Computed values

Within r²SCAN+rVV10, a free-standing (0001) film of 3 cation layers cut from wurtzite (P63mc) ZnO (2×2 cell, with 1 × (O²⁻ added on the positive face and O²⁻ taken off on the negative face) per 36 Å² cell) (remark: not checked against measurements) is found to have a polar displacement in the film's middle as a share of the bulk's (along the bulk's direction) of 100 %, a polar displacement of the cations relative to the anions in the film's middle (in-plane magnitude) of 0.012 Å and a polar displacement of the cations relative to the anions in the film's middle (toward the positive face) of 0.627 Å.
Within scalar-relativistic r²SCAN, an isolated pair of neutral Zr and Ta atoms (lowest electronic state found, relative to the separate atoms) (remark: not checked against measurements) is found to have an interaction energy (0.35 Å apart) of 9828.3 eV, an interaction energy (0.4 Å apart) of 6741.3 eV, an interaction energy (0.45 Å apart) of 4737.5 eV, an interaction energy (0.5 Å apart) of 3349.0 eV, an interaction energy (0.6 Å apart) of 1751.0 eV and an interaction energy (0.7 Å apart) of 992.7 eV.
Within r²SCAN on r²SCAN+rVV10 geometries, a Cl atom (in C2H5Cl3Mo; bonded to Mo; one of 2 alike) of the adsorbed product of the step O-MoCl4* + BEt3 → O-MoEtCl3* + BEt2Cl (earlier: MoCl5 binds at O-H and loses Cl as HCl) on α-cristobalite SiO2(101) surface with 4.9 single silanol groups per nm² (surface concentration Γ = 0.61 nm⁻²) (remark: the product may have lower forms) is found to have a Bader charge of Cl (ground state) of -0.51 e, a Bader charge of Cl (with the core hole, counting its charge) of 0.09 e and an adsorbate's gain of Bader electrons with the core hole (which overstates the charge transfer) of 0.16.
one Fe atom adsorbed on Si(111) with each topmost Si atom capped by a single H (adsorbate–surface reactions permitted) was studied in r²SCAN+rVV10 (remark: this method missed its lab check; it reacts with the surface, and a lower structure may well be missing), where its binding energy against the free atom (positive if bound) equals 2.59 eV.
Within ωB97X-D3(BJ), the product complex of the gas-phase protolysis Ni(CH2CHCH2)Cp + HI → NiCpI + CH3CHCH2 (singlet) is found to have a Ni-C distance (bond that the reaction breaks) of 2.03 Å, a Ni-C Mayer bond order (bond that the reaction breaks) of 1.21, a H-I distance (bond that the reaction breaks) of 4.79 Å, a H-I Mayer bond order (bond that the reaction breaks) of 0.00, a Ni-I distance (bond that the reaction forms) of 2.48 Å and a Ni-I Mayer bond order (bond that the reaction forms) of 0.92.
One impact of a neutral 14.3 eV Xe atom on bare Pt(111) (incident at 45° from the normal, on a line that passes 1.61 Å from Pt at the top and 1.20 Å from Pt at the top, slab at 0 K, at the moment of the greatest force on the projectile) was studied in r²SCAN molecular dynamics (remark: one trajectory, not a mean), where its force on the projectile equals 13.3 eV/Å, its distance from the projectile to the nearest Pt atom equals 2.18 Å, its depth of the projectile (below the host's highest atom, negative above it) equals -1.54 Å and its kinetic energy of the projectile equals 7.56 eV.
Within r²SCAN-D4/SMD//B3LYP-D4, the reaction H2O2 + Si(GeH3)2(SiH3)(SiH2OH) → H2O + Si(GeH3)2(SiH3)(OSiH2OH) in aqueous solution (1 M in pure H2O, no dissociation, no explicit solvent waters) (remark: checked against only a few measurements) is found to have a Gibbs energy of reaction at 25 °C of -488.9 kJ/mol.
The reaction N-H* + HfCl4 → N-HfCl3* + HCl at a full inhibitor layer of acetic acid (bound by AcOH + NH2* → C2H3O2* + NH3; 4.3 per nm²) on amorphous Si3N4 with 4.3 NH2 and 4.3 NH per nm² (1.16 nm² cell, gas at 10 Pa) was studied in transition-state theory on HSE06-D3(BJ)//r²SCAN+rVV10 (remark: not checked against measurements; its edge-sharing tetrahedra may be unusually reactive; one patch of a glass that a learned potential made; the slab has a lower form; with estimated vibrations), where its Arrhenius activation energy of the reaction from the adsorbed state (250 °C) equals 2.11 eV, its log10 of the rate constant of the reaction from the adsorbed state in s⁻¹ (250 °C) equals -7.2, its log10 of the reverse rate constant in s⁻¹ (250 °C) equals 13.0 and its log10 of the reaction probability per collision (250 °C) equals -7.4.
Within rev-vdW-DF2, the reaction 3 Ni(CH2CHCH2)2(g) + H2(g) + SiH4(g) → Ni3Si(s) + 6 CH3CHCH2(g) (remark: this method missed its lab check, putting depositions too far uphill) is found to have an electronic reaction energy of -6.96 eV, a reaction free energy with each gas at 1 bar (200 °C) of -7.70 eV, a reaction free energy with each gas at 1 bar (300 °C) of -7.96 eV and a reaction free energy with each gas at 1 bar (400 °C) of -8.21 eV.
Within r²SCAN (VASP), silicon on an aluminum site at a coherent twin boundary (CTB) on (111) in cubic aluminum [Fm-3m, no. 225] (remark: not checked against measurements) is found to have a segregation energy (on the site nearest the fault plane, negative if bound) of -0.047 eV.
Within r²SCAN+rVV10, wurtzite AlN with 4.17% Sr and 4.17% Hf on the cation sublattice (unstressed single-domain crystal, disorder represented by a single Al44Sr2Hf2N48 quasirandom cell) (remark: not checked against measurements) is found to have an elastic constant C11 of 357 GPa, an elastic constant C12 of 139 GPa, an elastic constant C13 of 114 GPa, an elastic constant C33 of 329 GPa and an elastic constant C44 of 107 GPa.
Within RPBE//rev-vdW-DF2, the reaction Nb(CH3O)* + H* → Nb* + CH3OH* on Si-terminated NbSi2(10-12) (remark: this method puts whole depositions too far uphill; the surface itself rearranges) is found to have a reaction energy (each species adsorbed separately) of 1.99 eV.
an isolated neutral Br–Zr atom pair (lowest electronic state found, relative to the separated-atom limit) was studied in scalar-relativistic r²SCAN (remark: not checked against measurements), where its interaction energy (0.3 Å apart) equals 8853.7 eV, its interaction energy (0.35 Å apart) equals 5939.5 eV, its interaction energy (0.4 Å apart) equals 4122.1 eV, its interaction energy (0.45 Å apart) equals 2986.9 eV, its interaction energy (0.5 Å apart) equals 2197.8 eV and its interaction energy (0.6 Å apart) equals 1170.0 eV.
Within rev-vdW-DF2, the reaction cyclo[C(CH3)(O)CHCHCHCH]* → (MeCp)* + O* on Ru(0001) (remark: this method missed its lab check) is found to have an activation barrier from the adsorbed reactant of 0.15 eV.
Within r²SCAN+rVV10, the etch reaction CoCl2(s) + en(g) → CoCl2(en)(g) (en = ethylenediamine) of bulk CoCl2 [R-3m] is found to have an overall reaction energy per atom removed of 0.11 eV.
a regular Hf-O bond near the interface of HfO2 on Si(001) (1.7 Å into the amorphous HfO2 from interface 1, the upper (001) face of Si against HfO2, total charge 0, reaction: among the atoms of Hf-O + H2, a step that breaks Si-O and H-H and forms Si-H, O-Hf and O-H) was studied in RPBE (remark: one path at one site in one model; an end point may not be fully relaxed; the path dips below its start; not checked against measurements), where its reaction energy (final less initial state) equals 1.32 eV.